First-principles data

O vacancy near the interface of m-HfO$_{2}$(001) on a-SiO$_{2}$, 4.6 Å into the amorphous SiO2 from interface 2, at a site bonded to 2 Si by r2SCAN (remark: one site in one model; a metastable level in HSE06; not converged with the cell's size; the same calculation in HSE06 missed its lab check) → defect level (+2/+1) measured from the valence band edge of monoclinic HfO$_{2}$ 1.32 eV